compound  space group  method  ΔE$_{mix}$ vs. Fm$\bar{3}$m RbH and Fm$\bar{3}$m CsH [meV/atom]
CsRbH2  P4/mmm  PET-OMat-S (machine-learned potential)  10.21